Relaxed structures from a DFT study of these cases:
- a Si vacancy with added 3 H near the interface of amorphous SiO2 on amorphous InGaZnO4
- a Si vacancy near the interface of amorphous SiO2 on amorphous InGaZnO4

They can include metastable forms and reference structures, such as a clean host or a free molecule. Learned potentials proposed many of the starting structures, and made any amorphous part.

A periodic cell (Ga20H3In20O150Si34Zn20, charge +3), relaxed in r2SCAN:
247
Lattice="11 0 0 0 11 0 0 0 26.3236" pbc="T T T"
Si 9.291 10.098 0.072
O 4.716 10.286 0.107
O 7.602 9.991 0.158
O 9.743 0.56 0.479
O 6.724 1.915 0.451
Zn 0.458 5.809 0.529
O 1.544 7.496 0.509
Zn 8.824 2.159 0.624
O 4.636 3.77 0.593
Ga 6.261 0.174 0.712
O 2.156 2.532 0.722
O 2.052 10.423 0.821
In 5.398 5.818 0.885
O 9.546 6.024 0.977
O 6.634 7.489 1.134
O 9.99 9.053 1.134
Ga 0.913 8.778 1.848
Zn 3.019 3.905 1.949
In 8.62 7.579 1.869
In 1.892 1.043 2.173
O 9.056 3.284 2.165
O 1.087 4.788 2.167
O 6.036 10.842 2.489
Zn 4.596 9.435 2.626
O 4.299 5.473 2.664
Ga 10.706 3.688 2.831
O 2.699 8.502 2.819
O 10.953 7.549 3.072
O 5.983 2.931 3.159
O 0.699 10.274 3.174
O 0.46 2.085 3.311
O 3.496 10.972 3.331
O 3.149 2.553 3.415
Zn 7.837 2.624 3.462
O 8.148 8.603 3.628
Zn 3.674 7.046 3.712
Ga 5.559 4.606 3.77
Zn 0.838 5.987 3.816
Zn 7.447 10.368 3.777
O 7.018 5.733 3.899
In 5.02 1.278 3.982
O 8.54 0.945 4.149
Ga 2.248 9.867 4.13
O 5.12 8.313 4.232
O 10.341 4.654 4.432
In 10.626 0.662 4.597
Zn 6.846 7.516 4.819
In 9.962 8.276 4.755
O 2.4 6.244 4.947
Ga 2.506 2.229 5.128
O 6.249 10.98 5.246
O 1.676 0.587 5.433
O 4.778 4.658 5.434
In 8.398 5.039 5.362
O 7.328 3.237 5.529
O 2.635 9.103 5.722
O 10.03 10.038 5.757
O 4.182 1.855 5.912
O 8.619 7.044 5.861
Zn 5.063 9.445 5.898
O 1.787 3.644 6.069
O 10.116 1.95 6.246
Zn 10.855 3.767 6.193
Ga 3.113 4.969 6.232
O 0.208 7.243 6.155
In 7.928 1.272 6.257
Ga 1.97 7.568 6.474
Ga 5.639 3.588 6.733
O 6.223 8.052 6.849
O 9.497 4.861 7.266
In 2.082 10.576 7.285
O 3.156 6.459 7.401
O 6.176 1.924 7.52
Ga 9.995 6.743 7.483
O 4.284 10.221 7.532
O 6.588 4.978 7.643
Ga 4.561 1.048 7.685
Zn 9.91 10.008 7.676
O 3.93 3.974 7.755
O 7.894 10.727 7.814
Zn 5.311 6.562 7.862
Ga 7.449 8.86 7.964
Zn 10.517 1.815 8.229
O 1.699 8.7 8.245
O 8.631 2.284 8.345
O 9.199 8.261 8.288
O 0.328 0.067 8.406
O 2.829 1.331 8.424
Ga 7.981 4.06 8.549
Ga 2.562 3.151 8.638
O 0.714 3.335 8.82
O 0.38 6.254 8.759
Ga 7.095 1.2 9.144
In 2.301 7 9.407
O 4.487 7.578 9.365
O 5.214 0.683 9.623
Ga 10.803 4.757 9.625
O 6.846 8.899 9.713
In 4.807 9.615 9.698
O 6.829 3.108 9.847
O 8.953 4.969 9.87
Zn 0.977 9.632 9.921
O 3.365 3.185 10.412
Zn 5.228 3.849 10.647
O 7.83 0.525 10.736
O 2.911 10.124 10.695
O 10.386 10.235 10.814
In 3.179 1.145 10.88
O 6.185 5.651 10.93
O 3.305 5.852 10.875
In 8.465 9.417 10.925
Ga 4.84 6.85 11.091
O 1.375 8.054 11.127
O 9.87 2.445 11.323
O 0.46 5.002 11.348
Ga 7.994 5.738 11.298
In 7.845 2.452 11.599
Zn 2.317 4.37 11.604
Ga 10.645 0.827 11.729
O 8.9 7.268 11.745
O 1.326 1.55 11.894
O 4.78 8.516 11.944
O 5.845 2.682 12.328
In 0.145 6.942 12.391
Zn 10.334 3.905 12.57
O 8.112 4.385 12.581
In 2.701 8.91 12.702
O 7.656 9.485 12.858
O 3.669 1.333 12.972
O 9.954 0.118 13.361
O 5.967 0.204 13.418
Ga 5.754 9.278 13.402
Si 5.179 1.632 13.451
O 2.405 4.164 13.535
O 4.561 5.703 13.487
O 2.164 6.86 13.483
O 10.3 5.563 13.72
Zn 8.446 7.874 13.742
O 10.352 8.441 13.678
O 1.371 10.179 13.704
Zn 7.943 0.163 13.775
In 1.855 2.001 13.918
O 8.206 2.068 14.055
O 10.831 2.791 14.13
Si 2.95 5.59 14.126
Si 10.837 9.927 14.108
In 6.791 3.871 14.198
O 6.584 7.926 14.388
O 4.077 9.301 14.385
O 5.546 5.563 14.517
H 6.109 7.082 14.573
O 5.391 2.485 14.795
Si 9.49 2.54 14.977
Si 9.774 5.44 15.22
O 8.863 4.051 15.403
O 8.722 6.676 15.431
O 3.108 5.627 15.711
O 10.384 10.102 15.666
O 2.199 1.742 15.848
Si 4.174 9.608 15.998
H 7.989 6.722 16.095
O 5.402 10.653 16.142
O 9.76 1.613 16.25
O 0.01 5.387 16.212
O 7.909 10.842 16.357
Si 9.512 0.044 16.641
O 2.852 10.271 16.636
O 4.651 8.267 16.765
Si 2.499 0.813 17.107
O 4.406 3.746 17.088
Si 6.51 0.201 17.169
Si 3.434 5.025 17.183
O 6.681 6.567 17.209
O 6.302 1.795 17.384
Si 0.503 5.352 17.745
O 1.98 4.689 17.826
Si 5.308 7.276 17.843
H 7.13 6.064 17.901
O 3.774 1.357 17.969
Si 4.927 2.482 17.956
O 1.239 0.818 18.119
O 4.213 6.115 18.096
O 0.537 6.891 18.244
O 9.876 10.735 18.165
O 10.415 4.508 18.582
O 6.472 10.474 18.61
Si 10.927 0.644 19.026
O 5.819 8.013 19.197
O 10.09 2.002 19.294
O 5.305 3.011 19.44
O 2.564 8.064 19.51
Si 1.128 7.333 19.679
Si 10.274 3.496 19.839
Si 5.872 9.546 19.794
O 4.329 9.879 20.164
O 0.142 8.356 20.447
O 0.314 10.977 20.426
O 3.094 3.971 20.462
O 1.326 5.994 20.55
O 0.611 3.492 20.725
Si 4.67 3.785 20.697
O 9.021 3.998 20.752
Si 3.326 8.765 20.765
O 5.286 5.282 20.851
Si 1.744 4.548 21.108
O 6.684 9.729 21.17
Si 0.62 9.663 21.298
O 4.079 7.608 21.628
O 2.197 9.506 21.652
Si 5.024 6.362 22.03
O 4.911 2.96 22.06
Si 8.767 3.902 22.344
O 6.491 6.912 22.388
O 7.483 2.992 22.639
O 1.887 4.709 22.703
O 10.839 9.767 22.687
Si 6.733 10.312 22.705
O 6.035 0.767 22.834
O 8.91 7.995 22.846
Si 6.047 2.357 23.029
O 10.123 3.362 23.032
O 8.319 10.561 22.991
O 8.523 5.364 23.08
Si 7.844 6.857 23.224
O 4.356 5.561 23.302
Si 9.429 9.456 23.361
O 6.09 9.314 23.785
Si 2.913 5.056 23.884
O 5.689 2.771 24.562
Si 10.572 3.407 24.587
O 2.352 6.335 24.727
O 0.745 2.331 24.827
O 2.975 3.698 24.788
O 7.56 6.926 24.833
O 9.672 9.481 24.955
O 2.812 9.091 25.072
O 2.989 0.917 25.153
O 10.895 4.915 25.156
Si 2.254 2.373 25.425
O 9.15 3.154 25.372
In 8.693 5.261 25.604
In 6.175 8.456 25.606
Si 2.743 7.575 25.692
Si 3.123 10.467 25.905
Si 5.922 3.201 26.098
O 4.299 7.295 26.169
O 6.853 4.548 26.259

A periodic cell (Ga20H3In20O150Si34Zn20, charge +1), relaxed in r2SCAN:
247
Lattice="11 0 0 0 11 0 0 0 26.3236" pbc="T T T"
O 4.757 10.313 0.033
Si 9.313 10.098 0.072
O 7.62 9.994 0.158
O 9.773 0.566 0.401
O 6.728 1.92 0.442
Zn 0.464 5.816 0.547
O 1.549 7.513 0.508
Zn 8.847 2.153 0.613
O 4.633 3.775 0.586
Ga 6.277 0.178 0.717
O 2.158 2.543 0.716
O 2.11 10.457 0.815
In 5.4 5.824 0.912
O 9.563 6.054 0.98
O 6.656 7.481 1.129
O 10.003 9.061 1.143
In 8.64 7.591 1.892
Ga 0.906 8.764 1.884
Zn 3.007 3.914 1.968
O 9.051 3.307 2.134
In 1.904 1.049 2.18
O 1.086 4.793 2.174
O 6.03 10.823 2.479
O 4.295 5.466 2.672
Zn 4.596 9.43 2.679
Ga 10.69 3.687 2.823
O 2.684 8.502 2.829
O 5.976 2.915 3.148
O 10.939 7.542 3.087
O 0.705 10.285 3.153
O 0.454 2.085 3.29
O 3.501 10.971 3.344
O 3.147 2.551 3.414
Zn 7.841 2.61 3.425
O 8.142 8.591 3.642
Zn 3.658 7.043 3.733
Ga 5.557 4.583 3.779
Zn 7.44 10.36 3.792
O 7.011 5.717 3.891
Zn 0.819 5.978 3.855
In 5.027 1.271 4.007
O 8.536 0.936 4.135
Ga 2.235 9.885 4.145
O 5.108 8.296 4.244
O 10.327 4.652 4.424
In 10.613 0.671 4.588
Zn 6.831 7.495 4.826
In 9.946 8.26 4.783
O 2.395 6.233 4.955
Ga 2.502 2.227 5.129
O 6.232 10.968 5.254
O 1.678 0.58 5.415
O 4.766 4.643 5.435
In 8.385 5.024 5.368
O 7.3 3.236 5.53
O 2.609 9.094 5.723
O 10.082 10.025 5.759
O 4.171 1.854 5.918
O 8.606 7.026 5.875
Zn 5.061 9.439 5.914
O 1.779 3.645 6.059
O 0.207 7.198 6.149
O 10.116 1.951 6.217
Zn 10.846 3.753 6.191
Ga 3.106 4.968 6.242
In 7.939 1.285 6.255
Ga 1.954 7.574 6.514
Ga 5.625 3.577 6.742
O 6.204 8.036 6.86
O 9.491 4.845 7.264
In 2.054 10.571 7.287
O 3.155 6.453 7.411
O 6.158 1.909 7.519
Ga 9.987 6.724 7.485
O 4.254 10.203 7.543
O 6.576 4.972 7.645
Ga 4.548 1.028 7.694
Zn 9.905 10.012 7.684
O 3.918 3.968 7.76
O 7.896 10.707 7.789
Zn 5.303 6.556 7.9
Ga 7.448 8.846 7.949
Zn 10.504 1.811 8.218
O 1.692 8.674 8.234
O 8.602 2.268 8.328
O 9.198 8.25 8.278
O 0.323 0.066 8.402
O 2.816 1.326 8.418
Ga 7.965 4.04 8.55
Ga 2.553 3.14 8.645
O 0.708 3.332 8.815
O 0.374 6.243 8.765
Ga 7.087 1.206 9.14
In 2.297 6.991 9.429
O 4.476 7.558 9.409
O 5.194 0.671 9.62
Ga 10.794 4.744 9.628
O 6.842 8.889 9.695
In 4.806 9.597 9.704
O 6.798 3.118 9.842
O 8.944 4.958 9.86
Zn 0.99 9.632 9.937
O 3.354 3.168 10.415
O 7.809 0.529 10.723
Zn 5.209 3.861 10.652
O 2.914 10.112 10.704
O 10.384 10.222 10.822
In 3.187 1.13 10.884
O 6.186 5.655 10.926
O 3.304 5.811 10.876
In 8.454 9.44 10.899
O 1.389 8.034 11.14
Ga 4.82 6.823 11.16
O 9.862 2.444 11.313
O 0.451 4.991 11.348
Ga 7.993 5.73 11.296
In 7.831 2.45 11.575
Zn 2.295 4.342 11.608
Ga 10.638 0.827 11.705
O 8.91 7.25 11.742
O 1.325 1.544 11.883
O 4.78 8.511 11.968
O 5.831 2.676 12.33
In 0.136 6.939 12.387
Zn 10.307 3.9 12.565
O 8.114 4.37 12.57
In 2.699 8.896 12.712
O 7.646 9.477 12.809
O 3.656 1.33 12.981
O 9.974 0.13 13.359
O 5.952 0.202 13.413
O 4.564 5.751 13.407
Ga 5.773 9.284 13.409
Si 5.167 1.627 13.464
O 2.417 4.16 13.539
O 2.159 6.854 13.491
Zn 7.951 0.173 13.656
O 10.296 5.558 13.72
Zn 8.434 7.881 13.721
O 10.357 8.443 13.679
O 1.383 10.176 13.719
In 1.844 2.01 13.905
O 8.192 2.062 14.051
O 10.822 2.79 14.135
Si 2.995 5.593 14.088
Si 10.842 9.928 14.097
In 6.732 3.876 14.156
O 5.619 5.627 14.426
O 4.072 9.309 14.399
O 6.593 8.01 14.489
H 6.113 7.154 14.597
O 5.371 2.47 14.808
Si 9.471 2.537 14.968
Si 9.763 5.431 15.212
O 8.861 4.046 15.409
O 8.728 6.676 15.438
O 3.167 5.631 15.681
O 10.39 10.105 15.662
O 2.174 1.758 15.849
Si 4.173 9.622 15.998
H 7.986 6.722 16.084
O 0.009 5.385 16.203
O 5.399 10.666 16.163
O 9.742 1.612 16.25
O 7.914 10.816 16.41
Si 9.515 0.041 16.634
O 2.853 10.292 16.645
O 4.63 8.293 16.801
Si 2.504 0.836 17.099
O 4.445 3.767 17.087
Si 6.516 0.201 17.181
Si 3.46 5.037 17.155
O 6.671 6.587 17.227
O 6.326 1.797 17.402
Si 0.521 5.348 17.721
O 2.001 4.692 17.794
Si 4.949 2.493 17.945
H 7.1 6.05 17.904
Si 5.298 7.291 17.853
O 3.783 1.384 17.958
O 1.269 0.841 18.147
O 4.208 6.124 18.101
O 0.555 6.888 18.231
O 9.909 10.733 18.157
O 10.446 4.506 18.581
O 6.454 10.488 18.633
Si 10.943 0.645 19.023
O 5.803 8.021 19.219
O 10.103 1.999 19.3
O 5.316 3.019 19.437
O 2.567 8.076 19.509
Si 1.137 7.331 19.665
Si 10.292 3.496 19.835
Si 5.865 9.554 19.81
O 4.325 9.889 20.198
O 0.144 8.346 20.438
O 0.314 10.969 20.428
O 3.104 3.965 20.473
O 1.343 5.994 20.535
O 0.625 3.493 20.727
Si 4.683 3.784 20.697
O 9.035 3.995 20.74
Si 3.323 8.765 20.775
O 5.29 5.284 20.851
Si 1.755 4.553 21.11
O 6.688 9.738 21.181
Si 0.613 9.653 21.296
O 4.069 7.599 21.631
O 2.187 9.495 21.661
Si 5.025 6.361 22.033
O 4.933 2.954 22.055
Si 8.78 3.904 22.337
O 6.487 6.92 22.384
O 7.503 2.977 22.621
O 1.889 4.737 22.7
O 10.833 9.753 22.684
Si 6.741 10.311 22.72
O 8.903 7.991 22.829
O 6.045 0.767 22.855
Si 6.065 2.361 23.036
O 10.141 3.384 23.024
O 8.516 5.367 23.043
O 8.329 10.559 23.002
Si 7.842 6.851 23.221
O 4.361 5.556 23.3
Si 9.427 9.44 23.371
O 6.104 9.299 23.785
Si 2.912 5.074 23.89
O 5.708 2.797 24.557
Si 10.569 3.433 24.59
O 2.367 6.367 24.716
O 0.742 2.35 24.819
O 2.97 3.715 24.782
O 7.563 6.916 24.826
O 9.671 9.434 24.959
O 2.995 0.941 25.124
O 2.825 9.109 25.066
O 10.908 4.931 25.161
O 9.136 3.175 25.345
Si 2.25 2.387 25.425
In 8.7 5.265 25.644
In 6.189 8.465 25.625
Si 2.751 7.599 25.701
Si 3.152 10.494 25.889
Si 5.927 3.211 26.106
O 4.304 7.307 26.181
O 6.85 4.561 26.27

A periodic cell (Ga20H3In20O150Si34Zn20, charge +4, net moment 1 μB), relaxed in r2SCAN:
247
Lattice="11 0 0 0 11 0 0 0 26.3236" pbc="T T T"
Si 9.322 10.139 0.065
O 4.734 10.326 0.084
O 7.628 10.025 0.172
O 9.798 0.591 0.455
O 6.745 1.951 0.469
Zn 8.869 2.184 0.544
Zn 0.463 5.848 0.496
O 1.563 7.527 0.492
O 4.646 3.788 0.592
Ga 6.28 0.206 0.707
O 2.143 2.56 0.713
O 2.072 10.45 0.81
In 5.408 5.851 0.872
O 9.565 6.075 0.97
O 6.642 7.524 1.125
O 10.021 9.081 1.117
In 8.633 7.632 1.843
Ga 0.911 8.82 1.816
Zn 3.031 3.935 1.922
O 9.127 3.312 2.103
O 1.108 4.822 2.144
In 1.881 1.068 2.156
O 6.028 10.881 2.485
Zn 4.585 9.483 2.609
O 4.319 5.504 2.663
Ga 10.745 3.703 2.811
O 2.704 8.542 2.799
O 10.974 7.602 3.08
O 6.027 2.959 3.2
O 0.7 10.33 3.154
O 3.481 0.027 3.337
Zn 7.872 2.579 3.295
O 0.543 2.147 3.387
O 3.192 2.643 3.437
O 8.159 8.624 3.626
Zn 3.677 7.084 3.678
Ga 5.568 4.633 3.766
Zn 0.848 6.026 3.756
Zn 7.444 10.392 3.765
O 7.033 5.747 3.88
In 5.023 1.315 3.975
O 8.55 0.972 4.136
Ga 2.24 9.89 4.106
O 5.112 8.352 4.223
O 10.401 4.657 4.447
In 10.62 0.69 4.591
Zn 6.841 7.532 4.764
In 9.957 8.29 4.762
O 2.4 6.245 4.919
Ga 2.49 2.263 5.101
O 6.248 0.034 5.25
In 8.447 5.04 5.286
O 1.679 0.634 5.439
O 4.814 4.732 5.468
O 7.323 3.305 5.629
O 2.558 9.116 5.707
O 10.081 10.045 5.779
O 4.189 1.964 5.905
O 8.615 7.032 5.865
Zn 5.087 9.496 5.862
In 7.92 1.301 6.237
O 10.111 1.972 6.235
Zn 10.858 3.765 6.208
Ga 3.135 5.015 6.182
O 0.188 7.207 6.163
O 1.86 3.623 6.281
Ga 1.939 7.572 6.449
Ga 5.7 3.606 6.703
O 6.2 8.087 6.847
O 9.455 4.857 7.304
In 1.999 10.585 7.255
O 3.125 6.444 7.389
O 6.162 1.927 7.539
Ga 9.929 6.751 7.459
O 4.232 10.279 7.47
Ga 4.516 1.108 7.615
Zn 9.86 10.01 7.688
O 6.515 4.966 7.808
Zn 5.278 6.615 7.782
O 7.853 10.725 7.842
O 4.037 3.986 7.908
Ga 7.41 8.869 7.985
Zn 10.477 1.792 8.209
O 1.668 8.705 8.236
O 9.144 8.251 8.309
O 0.286 0.051 8.45
O 2.768 1.35 8.365
O 8.597 2.245 8.381
Ga 2.444 3.171 8.449
Ga 8.017 4.031 8.544
O 0.625 3.335 8.828
O 0.319 6.295 8.802
Ga 7.077 1.204 9.147
O 4.392 7.698 9.261
In 2.245 7.02 9.375
O 5.132 0.742 9.619
Ga 10.8 4.78 9.64
In 4.718 9.711 9.551
Zn 5.095 4.057 9.742
O 6.74 8.893 9.736
O 6.791 3.125 9.881
Zn 0.888 9.615 9.894
O 8.953 4.922 9.955
O 3.268 3.212 10.28
O 6.136 5.746 10.678
O 2.841 10.177 10.712
O 7.708 0.485 10.809
In 3.106 1.217 10.758
O 3.356 5.925 10.797
O 10.269 10.136 10.833
Ga 4.854 6.978 10.916
In 8.312 9.431 10.984
Ga 7.883 5.893 11.101
O 1.361 8.034 11.18
O 9.693 2.399 11.364
O 0.601 4.941 11.354
Zn 2.585 4.396 11.617
Ga 10.441 0.745 11.666
In 7.678 2.429 11.657
O 8.738 7.381 11.706
O 1.136 1.573 11.898
O 4.752 8.54 11.949
O 5.762 2.802 12.419
Zn 10.956 3.455 12.362
In 0.39 6.775 12.504
In 2.667 8.972 12.609
O 7.802 4.736 12.707
O 3.597 1.276 12.906
H 8.704 4.925 13.091
O 5.959 0.324 13.345
O 7.426 9.25 13.325
Ga 5.609 9.506 13.285
O 9.812 10.99 13.348
Si 5.066 1.696 13.432
O 2.653 4.209 13.51
O 2.369 6.875 13.518
O 10.114 5.536 13.633
Zn 8.633 7.791 13.655
O 10.516 8.361 13.69
O 1.341 10.289 13.733
In 1.746 1.544 13.942
O 4.894 5.692 13.91
Zn 7.86 0.13 14.038
O 8.139 2.121 13.986
O 10.839 2.745 14.138
In 6.412 3.966 14.146
Si 10.801 9.899 14.107
Si 3.134 5.586 14.177
O 4.099 9.295 14.373
H 5.194 6.4 14.503
O 5.199 2.488 14.84
Si 9.427 2.578 14.908
Si 9.689 5.459 15.189
O 8.546 6.67 15.301
O 8.829 4.07 15.388
O 10.361 10.089 15.665
O 3.15 5.672 15.772
O 2.184 1.743 15.854
H 7.833 6.734 16.014
Si 4.152 9.617 16
O 5.405 10.63 16.122
O 9.705 1.626 16.174
O 10.93 5.53 16.167
O 7.883 10.871 16.277
Si 9.496 0.074 16.615
O 2.823 10.282 16.594
O 4.569 8.249 16.738
O 6.52 6.595 16.902
Si 2.466 0.813 17.121
O 4.364 3.752 17.143
Si 6.498 0.214 17.157
Si 3.401 5.04 17.246
O 6.261 1.799 17.369
Si 0.44 5.412 17.711
O 1.911 4.734 17.799
Si 5.288 7.269 17.806
O 3.747 1.336 17.978
Si 4.892 2.47 17.988
O 1.197 0.788 18.107
O 9.815 10.774 18.143
O 4.214 6.115 18.153
O 0.475 6.937 18.234
O 7.426 4.462 18.251
O 7.465 5.633 18.364
O 10.369 4.525 18.52
O 6.517 10.472 18.577
Si 10.882 0.659 19.028
O 5.916 8.005 19.099
O 10.071 2.034 19.253
O 5.288 2.973 19.468
O 2.537 8.073 19.457
Si 1.098 7.358 19.666
Si 10.269 3.527 19.806
Si 5.915 9.525 19.758
O 4.354 9.834 20.053
O 3.105 4.021 20.436
O 0.133 8.387 20.442
O 0.262 10.997 20.425
O 1.302 6.013 20.518
O 0.626 3.515 20.654
Si 4.67 3.789 20.72
O 9.023 4.031 20.716
Si 3.328 8.765 20.702
O 5.33 5.27 20.843
Si 1.743 4.575 21.087
O 6.69 9.729 21.142
Si 0.626 9.688 21.295
O 4.088 7.601 21.545
O 2.22 9.547 21.58
Si 5.037 6.372 22.006
O 4.888 2.967 22.082
Si 8.768 3.938 22.319
O 6.488 6.951 22.37
O 7.476 3.028 22.592
O 1.883 4.729 22.678
O 10.88 9.771 22.699
Si 6.766 10.334 22.68
O 6.064 0.788 22.791
O 8.917 8.022 22.825
O 8.357 10.587 22.928
Si 6.059 2.374 23.025
O 10.14 3.408 22.982
O 8.52 5.4 23.03
Si 7.848 6.886 23.206
O 4.347 5.58 23.264
Si 9.447 9.476 23.349
O 6.136 9.344 23.769
Si 2.905 5.086 23.866
Si 10.568 3.458 24.549
O 5.72 2.773 24.563
O 2.36 6.381 24.691
O 0.737 2.375 24.803
O 2.97 3.736 24.779
O 7.564 6.946 24.814
O 9.66 9.505 24.942
O 2.986 0.955 25.14
O 10.901 4.955 25.132
O 2.829 9.127 25.053
O 9.126 3.203 25.293
Si 2.242 2.407 25.412
In 8.705 5.295 25.615
In 6.199 8.492 25.598
Si 2.756 7.61 25.671
Si 3.137 10.503 25.889
Si 5.938 3.226 26.099
O 4.313 7.322 26.145
O 6.855 4.581 26.252

A periodic cell (Ga20H3In20O150Si34Zn20, charge +4, net moment 1 μB), relaxed in r2SCAN:
247
Lattice="11 0 0 0 11 0 0 0 26.3236" pbc="T T T"
Si 9.284 10.076 0.033
O 4.722 10.287 0.072
O 7.597 9.965 0.15
O 9.742 0.546 0.4
O 6.734 1.905 0.443
Zn 0.464 5.819 0.414
O 4.635 3.74 0.524
O 1.569 7.501 0.514
Zn 8.837 2.147 0.565
Ga 6.269 0.164 0.686
O 2.155 2.52 0.656
In 5.417 5.78 0.805
O 2.072 10.413 0.813
O 9.557 6.032 0.909
O 6.632 7.457 1.105
O 10.006 9.056 1.103
In 8.622 7.577 1.82
Ga 0.95 8.806 1.842
Zn 3.051 3.889 1.873
O 1.111 4.775 2.04
In 1.943 1.053 2.142
O 9.072 3.313 2.076
O 6.072 10.851 2.471
O 4.348 5.476 2.613
Ga 10.733 3.684 2.736
Zn 4.637 9.454 2.655
O 2.725 8.537 2.857
O 6.011 3.003 3.125
O 10.985 7.576 3.055
O 0.474 2.085 3.214
O 0.724 10.278 3.193
O 3.551 10.993 3.334
O 3.18 2.56 3.352
Zn 7.864 2.7 3.406
Zn 0.866 5.968 3.624
Zn 3.741 7.052 3.606
O 8.165 8.624 3.568
Zn 7.547 10.423 3.727
Ga 5.6 4.667 3.766
In 5.094 1.316 3.917
O 7.09 5.752 3.882
O 8.572 1.04 4.069
Ga 2.287 9.936 4.166
O 10.404 4.666 4.344
O 5.157 8.32 4.254
In 10.664 0.719 4.557
In 9.98 8.367 4.697
O 2.423 6.178 4.805
Zn 6.911 7.525 4.79
Ga 2.598 2.257 5.096
O 6.361 0.036 5.204
In 8.491 5.054 5.337
O 1.749 0.615 5.392
O 7.394 3.268 5.495
O 4.858 4.785 5.461
O 9.798 10.163 5.666
O 4.324 1.996 5.831
O 8.716 7.059 5.819
O 2.58 9.134 5.786
Zn 5.224 9.479 5.859
O 1.877 3.678 6.011
Zn 10.955 3.795 6.117
Ga 2.007 7.445 6.109
O 10.207 1.995 6.197
In 8.016 1.309 6.252
Ga 3.192 4.967 6.299
O 0.232 7.623 6.264
Ga 5.741 3.622 6.676
O 6.316 8.079 6.88
O 9.675 4.92 7.215
In 2.129 10.62 7.299
O 2.969 6.52 7.355
Ga 9.987 6.839 7.427
O 4.418 10.335 7.378
O 6.258 1.997 7.538
Ga 4.616 1.163 7.614
O 6.755 4.962 7.613
Zn 9.842 10.047 7.584
O 4.014 4.042 7.81
O 7.864 10.79 7.877
Zn 5.642 6.547 7.968
Ga 7.44 8.944 8.059
O 2.845 1.412 8.194
Zn 10.639 1.847 8.192
O 0.307 -0.001 8.331
O 8.734 2.26 8.312
O 9.178 8.314 8.289
Ga 8.101 4.004 8.55
Ga 2.658 3.148 8.707
O 0.807 3.417 8.81
O 0.391 6.508 8.784
O 2.411 9.334 9.021
Ga 7.16 1.248 9.195
In 2.345 7.176 9.337
O 4.57 7.631 9.255
Ga 10.921 4.898 9.514
In 4.697 9.716 9.5
O 5.129 0.781 9.578
O 9.068 5.042 9.773
O 6.764 8.972 9.789
O 7.012 3.107 9.901
Zn 0.792 9.696 9.977
O 3.449 3.15 10.464
Zn 5.354 3.83 10.559
O 6.216 5.691 10.554
O 3.317 5.942 10.748
O 7.697 0.54 10.853
Ga 4.895 6.88 10.931
O 10.279 10.274 10.872
Ga 7.984 5.853 11.043
In 8.319 9.527 11.09
O 1.397 8.16 11.22
In 3.658 1.229 11.335
O 0.571 5.06 11.273
O 9.954 2.345 11.411
Zn 2.464 4.469 11.559
O 8.81 7.37 11.671
O 4.112 10.19 11.706
In 7.89 2.44 11.804
Ga 10.729 0.749 11.925
O 1.53 1.256 12.067
O 5.765 2.578 12.155
O 7.903 4.577 12.417
In 0.148 6.914 12.4
Zn 10.751 3.75 12.456
O 4.863 7.889 12.456
In 2.722 8.752 12.833
H 8.667 4.81 12.976
O 7.3 9.353 13.11
Ga 5.431 9.767 13.105
H 4.791 6.732 13.328
O 3.814 1.681 13.437
O 9.918 10.865 13.437
O 2.433 4.187 13.482
O 10.198 5.372 13.567
O 2.123 6.805 13.556
Zn 8.312 7.748 13.646
Si 5.385 2.067 13.669
O 5.988 0.516 13.814
O 4.626 5.793 13.764
O 10.232 8.222 13.8
O 8.337 1.944 13.892
O 1.331 9.877 13.89
Zn 7.901 0.052 14.064
In 1.909 2.076 14.073
O 10.902 2.678 14.083
Si 2.989 5.567 14.147
Si 10.783 9.699 14.228
O 4.115 9.312 14.47
O 5.745 3.176 14.773
Si 9.508 2.45 14.89
O 8.108 6.226 14.862
Si 9.521 5.374 15.054
In 6.238 5.106 15.157
O 8.968 3.894 15.423
O 3.044 5.516 15.743
O 10.306 9.893 15.784
Si 3.978 9.713 16.027
O 9.806 1.476 16.14
O 2.08 2.056 16.061
O 10.625 5.771 16.148
O 7.862 10.837 16.327
O 5.864 6.663 16.448
O 5.387 10.325 16.424
O 2.697 10.53 16.496
Si 9.487 10.973 16.652
O 3.847 8.334 17.052
Si 6.509 0.128 17.241
Si 2.352 0.987 17.199
O 4.254 3.711 17.192
Si 3.196 4.938 17.242
O 6.124 1.696 17.335
Si 0.228 5.47 17.624
O 7.287 4.416 17.666
O 1.665 4.687 17.703
Si 5.023 7.165 17.688
H 3.143 8.418 17.769
Si 4.835 2.434 18.03
O 3.649 1.351 18.112
O 1.115 0.819 18.201
O 3.935 6.064 18.178
O 0.442 6.961 18.214
O 9.753 10.765 18.212
O 10.178 4.604 18.486
O 7.269 5.221 18.561
O 6.654 10.478 18.703
O 5.79 7.981 18.869
Si 10.778 0.693 19.083
O 9.979 2.079 19.273
O 2.493 8.203 19.335
O 5.304 2.96 19.477
Si 1.089 7.385 19.616
Si 5.913 9.433 19.694
Si 10.144 3.599 19.762
O 4.362 9.84 19.974
O 3.041 3.911 20.411
O 0.13 8.392 20.42
O 0.148 0.03 20.492
O 1.469 6.091 20.478
O 0.516 3.66 20.584
Si 3.31 8.819 20.642
Si 4.62 3.755 20.706
O 8.919 4.052 20.725
O 5.208 5.262 20.815
Si 1.72 4.599 21.031
O 6.623 9.507 21.133
Si 0.584 9.698 21.285
O 4.049 7.622 21.457
O 2.197 9.588 21.518
Si 4.963 6.375 21.967
O 4.855 2.946 22.075
Si 8.706 3.877 22.317
O 6.435 6.892 22.346
O 7.444 2.932 22.595
O 1.829 4.734 22.633
Si 6.716 10.228 22.619
O 6.022 0.697 22.655
O 10.86 9.686 22.706
O 8.889 7.928 22.801
O 8.311 10.484 22.862
Si 6.017 2.273 22.974
O 10.088 3.343 22.959
O 8.44 5.318 23.083
O 4.267 5.617 23.238
Si 7.786 6.827 23.194
Si 9.408 9.392 23.315
Si 2.846 5.064 23.834
O 6.08 9.3 23.759
O 5.677 2.617 24.529
Si 10.552 3.389 24.514
O 2.947 3.691 24.708
O 2.299 6.325 24.72
O 0.732 2.318 24.753
O 7.515 6.915 24.8
O 9.603 9.434 24.913
O 2.811 9.081 25.048
O 2.97 0.896 25.104
O 10.874 4.902 25.071
O 9.136 3.132 25.304
Si 2.238 2.359 25.362
In 8.688 5.245 25.548
In 6.165 8.45 25.587
Si 2.742 7.567 25.671
Si 3.126 10.459 25.877
Si 5.918 3.15 26.035
O 6.834 4.511 26.137
O 4.301 7.267 26.116
